When diffusion of the pair of substitutional Sn and a vacancy on Si sites along the (114)[1-10] symmetric tilt grain boundary in C11b MoSi2 is calculated with r2SCAN (remark: not checked against measurements), the migration barrier (along [1-10]) is 3.19 eV, the migration barrier (along [22-1]) is 4.04 eV and the migration barrier in the easiest direction minus the bulk's is 2.34 eV.
We ran ωB97M-V/SMD//B3LYP-D4 on the aqueous oxidation of the Ge-Ge bond of GeH2(GeH3)-GeH3 (a cluster model of germanium) by HOCl (3 further explicit waters, etchant at 1 mol/L, one-step oxidation) (remark: this method missed its lab check; B3LYP-D4 and ωB97M-V disagree, so the saddle may be misplaced; only the oxidant's O transfer was searched, and its Cl transfer may be much faster; ωB97M-V's barriers for Ge and SiGe are far above those from measured etch rates) and found that its log10 of the Eyring rate per bond in s⁻¹ (25 °C, 1 mol/L of etchant) is -12.3 and its log10 of the second-order Eyring rate constant per bond in L mol⁻¹ s⁻¹ (25 °C, dilute limit) is -12.3.
We ran HSE06 on H in an interstitial position (H_i) in Al8SbAs7 [#216] (alloy with an ordered atomic arrangement) (remark: a lower state may be missing) and found that its highest stable charge is 1 e and its lowest stable charge is -1 e.
When an Y-for-Ga substitution (Y_Ga) in cubic GaP (charge 0, atom: P with 3 Ga at 2.34 Å and 1 Y at 2.63 Å, 2.6 Å from the defect) is calculated with PBEsol ΔSCF on r2SCAN geometries (remark: such values missed their lab check, which had only other elements; one k-point can split like atoms by about 0.3 eV), the core-level P 2p binding-energy shift (relative to the perfect crystal) is -0.48 eV.
We ran HSE06 on the S–vacancy pair (S_Ge–v_Ge) in diamond-cubic Ge [#227] (at the measured lattice, charge -1, spin 1/2, about Cs symmetry, nucleus: Ge with 3 Ge at 2.48 to 2.53 Å, with the most spin, mean of 2 alike) (remark: probably depends on the cell's size; sensitive to the k-mesh; the isotropic part lacks core polarization) and found that its principal ⁷³Ge hyperfine value (smallest in size) is -180 MHz, its principal ⁷³Ge hyperfine value (middle in size) is -182 MHz and its principal ⁷³Ge hyperfine value (largest in size) is -201 MHz.
We ran rev-vdW-DF2 on cyclo[C(CH2)CHCHCHCH] adsorbed on Ir(211) precovered with 3.7 O per nm² (1.09 nm² cell) and found that its shortest bond from adsorbate C to surface Ir is 2.13 Å and its longest C-C bond length within the adsorbate is 1.49 Å.
We ran r2SCAN ΔSCF on r2SCAN+rVV10 geometries on an In atom (bonded to Cl, and to Si of the surface) of intact adsorbed InCl3 on pristine NiSi(010) in the Pnma setting with b as the smallest lattice parameter (θ = 0.89 nm⁻²) (remark: not checked against measurements; the thin slab distorts; the surface is metastable, as it has a lower form; partly dissociated, with a bond stretched by over 18%; at best metastable, as a reacted form is lower) and found that its core-level In 3d5/2 binding-energy shift (relative to In bonded to 3 Cl in gaseous InCl3, after adding the adsorbate-free surface's work function) is -4.15 eV, its initial-state part of the In 3d5/2 shift (relative to In bonded to 3 Cl in gaseous InCl3, after adding the adsorbate-free surface's work function) is -0.95 eV and its final-state (screening) part of the In 3d5/2 shift (relative to In bonded to 3 Cl in gaseous InCl3, after adding the adsorbate-free surface's work function) is -3.20 eV.
We ran DD-PBE0 on HSE06 geometries on a vanadium-for-In substitution in bixbyite In2O3 [#206] (charge +1, spin 1/2, on the In site with 6 O at a mean 2.19 Å, about C2 symmetry, nucleus: In with 6 O at 2.15 to 2.35 Å, 3.37 Å from the atom with the most spin, mean of 2 alike) (remark: the isotropic part lacks core polarization) and found that its isotropic ¹¹⁵In hyperfine coupling a is 41.0 MHz and its axial ¹¹⁵In hyperfine coupling b (A∥ = a + 2b) is 0.81 MHz.
We ran DD-PBE0 on HSE06 geometries on substitutional Cr (Cr_C) in C [#227] (charge 0, spin 1, about Td symmetry, nucleus: C with 4 C at 1.52 to 1.55 Å, 3.92 Å from the atom with the most spin, mean of 12 alike) and found that its isotropic ¹³C hyperfine coupling a is -0.43 MHz, its axial ¹³C hyperfine coupling b (A∥ = a + 2b) is 0.25 MHz and its net spin on the atom (in its Voronoi cell) is -0.001 electrons.
We ran RPBE on Ti5Si3 [#193] (Mn5Si3 prototype) and found that its lattice constant a is 7.516 Å and its lattice constant c is 5.170 Å. In the lab, it shows a = 7.42, c = 5.15 Å (hexagonal, reaction product grain in brazed joint, slight oxygen content, electron diffraction).
We ran HSE06 on r2SCAN geometries on an O atom (of a hydroxyl; neighbours Zn at 2.06 Å (which has 4 O), In at 2.19 Å (6 O); H at 0.995 Å; 1.0 Å from the defect) at interstitial H (charge -1; as a hydroxyl; nearest metals Zn at 2.4 Å, In at 2.8 Å, In at 2.9 Å, In at 3.0 Å and In at 3.1 Å) in amorphous indium-zinc oxide (2:1 In:Zn) (remark: such values missed their lab check; a learned potential made the glass; metals trap two of the electrons, and in HSE06 such forms are almost never as stable as charge +1) and found that its quadrupole coupling C_Q of ¹⁷O is -4.67 MHz and its field-gradient asymmetry η is 0.39.
We ran r2SCAN+rVV10 on the reaction SiHCl3(g) → SiHCl2* + Cl* (dissociative adsorption; SiHCl2 goes to the Ge atom and Cl to the Sn atom) at the two atoms of one dimer (bare Ge and bare Sn) on H-terminated Ge(001)-(2×1) except at the reaction site (2.56 nm² surface cell) and found that its length of the new Si-Ge bond in the product is 2.37 Å and its length of the new Cl-Sn bond in the product is 2.37 Å.
We ran LDA on GaN (wurtzite), Mg content 16.7% and Sn content 16.7% of cation sites (no applied stress, one SQS realization with cell contents Ga32Mg8Sn8N48) (remark: not checked against measurements) and found that its electromechanical coupling kt² is 3.7 %.
We ran PBEsol on the band of the Si-H stretch of SiH bonded to three Ru (one mode per cell) at the reacting site after the step SiH3(NiPr2) → SiH3* + NiPr2* on Ru(0001) with no preadsorbed species (cell area 1.0 nm²) (remark: the product may have lower forms) and found that its mean length of the stretching bonds is 1.503 Å.
We ran HSE06 on interstitial Cr in Al7BN8 [Cm] (an ordered alloy, with the pure elements as reservoirs) (remark: a lower state may be missing; a hybrid suits this metal reservoir poorly; not checked against measurements) and found that its formation energy with Fermi level in mid gap is 3.19 eV, its most stable charge with Fermi level in mid gap is 1 e, its formation energy with Fermi level at valence band top (charge +3) is -3.54 eV, its formation energy with Fermi level at valence band top (charge +1) is 0.67 eV, its formation energy with Fermi level at valence band top (charge 0) is 3.88 eV and its formation energy with Fermi level at valence band top (charge -1) is 7.47 eV.
We ran r2SCAN on Ti replacing Al at a screw-type threading dislocation with a c-type Burgers vector in AlN [#186] (b = [0001], line direction [0001], lowest-energy core found, one defect every 10.0 Å along the line) and found that its distance from Ti to its nearest atom (in the bulk, charge +1) is 1.91 Å and its Löwdin charge of Ti (in the bulk, charge +1) is 1.33 e.
We ran r2SCAN on a freestanding nanowire (growth direction [001], diameter 0.42 nm) of ZrSi2 [#63] (3 atoms per unit cell, composition ZrSi2) (remark: magnetic here, unlike the bulk, perhaps spuriously) and found that its mean change in bond length on relaxing from the ideal cut is -8.9 % and its largest distance between nuclei across the wire is 2.7 Å.
When a freestanding Hf0.5Zr0.5O2 membrane with (001) faces and 6 cation layers, derived from the antipolar orthorhombic Pbca polymorph (hkl referred to a 10.0×5.2×5.1 Å cell, Hf/Zr alternating planes, clean surfaces, 1 Sr substituting Hf and 1 O vacancy per 53 Å², dopants in the topmost cation layer) is calculated with r2SCAN+rVV10 (remark: not checked against measurements; the k-mesh can miss a band edge), the ionisation energy (face near the dopants) is 6.35 eV, the ionisation energy (far face) is 7.05 eV, the electron affinity (face near the dopants) is 2.44 eV, the electron affinity (far face) is 3.13 eV and the calculated band gap (counting any surface states) is 3.91 eV.
We ran r2SCAN+rVV10//rev-vdW-DF2 on BiBr3 as a crystalline solid (layered form in space group C2/m, primitive cell containing 2 formula units) (remark: the same calculation in rev-vdW-DF2 missed its lab check on differences between like compounds; melting and decomposition are ignored) and found that its log10 of the vapor pressure in Pa (25 °C) is -8.5, its log10 of the vapor pressure in Pa (250 °C) is 1.3, its log10 of the vapor pressure in Pa (300 °C) is 2.4, its log10 of the vapor pressure in Pa (350 °C) is 3.3 and its sublimation temperature at a vapor pressure of 1 Torr is 559 K.
We ran r2SCAN on HSE06 geometries on a Ti-for-Hf substitution neighboring a Zr-for-Hf substitution (Ti_Hf–Zr_Hf) in o-HfO2 [#29] (charge -1, spin 1/2, about C1 symmetry, nucleus: O with 1 Ti at 2.03 Å, 1 Hf at 2.11 Å and 1 Zr at 2.11 Å, 2.03 Å from the atom with the most spin) (remark: the electron may be partly the host's own; in a test radical the isotropic part was over 25% off the all-electron value) and found that its isotropic ¹⁷O hyperfine coupling a is 3.36 MHz and its axial ¹⁷O hyperfine coupling b (A∥ = a + 2b) is -1.34 MHz.
We ran LDA + Kubo-Greenwood on PBEsol geometries on randomly placed Nb atoms on Sc sites in Al3Sc [Pm-3m] (5.8 per 100 lattice sites, or 23% of the Sc sites, atoms at rest, averaged over directions) and found that its residual resistivity is 28.0 μΩ cm and its residual resistivity per defect concentration is 4.9 μΩ cm per % of sites.
We ran r2SCAN on Ag in an interstitial position (Ag_i) in α-AlF3 [#167] (remark: the guest may have taken a host atom's site) and found that its distance from the Ag atom to its nearest neighbour, F (charge -1) is 2.40 Å.
When SiGe (F-43m) with Be on 6.25% of the Ge sites (1.5×10²¹ cm⁻³) (ordered alloy, periodic array of neutral dopants, at the undoped r2SCAN lattice, no spin-orbit coupling) is calculated with HSE06 on r2SCAN geometries (remark: not checked against measurements), the shift of the valence band edge on doping (aligned at the host's cores) is 0.306 eV, the spectral weight kept by the valence band edge is 96 %, the share of the valence band edge on Be is 4.9 %, the shift of the conduction band edge on doping (aligned at the host's cores) is 0.132 eV, the spectral weight kept by the conduction band edge is 97 % and the share of the conduction band edge on Be is 0.7 %.
When the gas-phase reaction In(OAc)3 → In(OAc)2 + OAc is calculated with a collision-limit estimate on CCSD(T)//PBE0-D3(BJ) (remark: not checked against measurements; the program warned about an electronic state), the log10 of an upper bound on the high-pressure rate constant in s⁻¹ (200 °C) is -25.1, the log10 of an upper bound on the high-pressure rate constant in s⁻¹ (300 °C) is -17.1 and the log10 of an upper bound on the high-pressure rate constant in s⁻¹ (400 °C) is -11.5.
When a regular O atom near the interface of amorphous SiO2 on β-Ga2O3(-201) (1.0 Å into the β-Ga2O3 from interface 1, total charge +1, reaction: O-H → H on another O, sought towards the channel's middle) is calculated with r2SCAN + harmonic transition-state theory (remark: one path at one site in one model; only H's modes are counted, with one too many at the saddle; no tunnelling; not checked against measurements), the kinetic isotope effect on the forward rate, hydrogen over deuterium (at 125 °C) is 1.1, the kinetic isotope effect on the forward rate, hydrogen over deuterium (at 400 °C) is 1.1, the kinetic isotope effect on the reverse rate, hydrogen over deuterium (at 125 °C) is 1.2 and the kinetic isotope effect on the reverse rate, hydrogen over deuterium (at 400 °C) is 1.2.
We ran r2SCAN+rVV10//rev-vdW-DF2 on HCl on SiCl-precovered (9.6 nm⁻²) Ni-terminated δ-Ni2Si(100), b<a<c (surface cell area 1.05 nm²) (remark: the same calculation in rev-vdW-DF2 missed its lab check on clean surfaces) and found that its adsorption energy (negative if bound) is -0.22 eV.
When HCN(ad) → CN(ad) + H(ad) on Al/Co-terminated CoAl(110) precovered with 14.3 × 10¹⁴ Al atoms/cm² (surface cell area 0.91 nm²) is calculated with rev-vdW-DF2 (remark: this method missed its lab check on clean surfaces' barriers), the activation barrier from the adsorbed reactant is 1.49 eV, the reverse activation barrier from the separately adsorbed products is 1.46 eV, the energy of the transition state relative to the gas-phase reactant is -0.22 eV and the energy of the transition state less that on the clean surface, both relative to the gas is 1.10 eV.
When a single In adatom on 1L h-BN is calculated with PBEsol (remark: the same calculation in r2SCAN+rVV10 missed its lab check on barriers), the hopping diffusion barrier in the easiest direction is 0.015 eV.
When the aqueous cleavage of the Zr-O bond of ZrF3-OSi(OH)3 (a cluster model of a silicate of Zr) by HCl (3 further explicit waters, etchant at 1 mol/L, its parts already together, a path on which the metal first binds the new group) is calculated with ωB97M-V/C-PCM//B3LYP-D4 (remark: this method missed its lab check; in ωB97M-V/SMD it lies below a neighboring minimum, so is no barrier from that side; includes the metal's uptake of water; the metal may hold too few waters; forms with a further bridge, which can be much lower, were left out), the Gibbs energy of the second transition state relative to the separated reactants (H transfer, 25 °C) is -94.2 kJ/mol.
When polar orthorhombic Hf0.5Zr0.5O2 (space group 29) with cation-site Lu at 6.25% and compensating O vacancies on 1.56% of the O sublattice (film orientation (001), -2% biaxial strain, single quasi-random Hf15Zr15Lu2O63 supercell, lowest unconstrained path located for switching 32 formula units) is calculated with r2SCAN (remark: not checked against measurements; the path passes a structure below both polar states), the switching barrier is 28.4 meV per formula unit.
We ran r2SCAN+rVV10 on a freestanding (010)-oriented ZrO2 thin film 6 cation layers thick, cut from the ferroelectric orthorhombic Pca2_1 phase (polar along c, each face carrying 4 H2O per 27 Å² surface cell) (remark: not checked against measurements; some molecules are loosely bound and turn easily; sensitive to the arrangement of H; the k-mesh can miss a band edge) and found that its ionisation energy (mean of both faces) is 7.78 eV and its electron affinity (mean of both faces) is 3.38 eV.
We ran HISS on N substituting for O near the interface of SiO2 on Si3N4 (interface 2, depth 5.2 Å into a-SiO2, 2 silicon neighbors) (remark: one site in one model; not converged with the cell's size; the same calculation in HSE06 missed its lab check) and found that its effective correlation energy U (charge 0) is 2.53 eV.